DFT results

At the HSE12s level, GdScCu4 (Pnnm, #58) (remark: doubtful: it includes the strain energy of another functional's geometry) shows an energy relative to the Pmna order of -1.819 meV/atom.